Formula	Space group	Theory	Result
trigonal Hf2Pd3CuAl2 intermetallic	P3m1	r2SCAN	mean net atomic charge of Hf from Bader analysis 1.79 e; mean net atomic charge of Pd from Bader analysis -1.90 e; mean net atomic charge of Cu from Bader analysis -1.04 e; mean net atomic charge of Al from Bader analysis 1.58 e
orthorhombic Mg3Hf2In3 intermetallic	Pmmm	r2SCAN	optical reflectivity R at 450 nm 52 %; optical reflectivity R at 550 nm 58 %; optical reflectivity R at 633 nm 56 %; optical reflectivity R at 650 nm 56 %